Computed values

compound	system	functional	remark	work function [eV]	work function shift with respect to the unmodified surface [eV]
F-adsorbed Ru(0001) (θ = 5.3 F/nm², initially adsorbate-free surface)	0.76 nm² supercell	r2SCAN+rVV10	this method missed its lab check on level shifts	5.90	0.83